Calculations on the TS geometry for migration of atomic chlorine into Mo(111) (1.9 chlorine atoms per square nanometre, between its most stable site on the surface and its most stable site 2.15 to 4.3 Å down) with rev-vdW-DF2 (remark: the saddle leads to a state with a displaced host atom) yield a largest displacement of a host atom of 0.65 Å and a strain energy of the host lattice of 4.18 eV. Calculations on subsurface interstitial F under the Al-terminated γ-TiAl(110) surface (indices of the four-atom cell, the most weakly bound atom of an adsorbed layer of 4.4 F atoms/nm² (3 per cell), with the others left on the surface, most stable site up to 2.15 Å deep) with rev-vdW-DF2 yield a largest displacement of a host atom (in the cell, from all its F atoms together) of 0.64 Å and a strain energy of the host lattice (in the cell, from all its F atoms together) of 1.67 eV.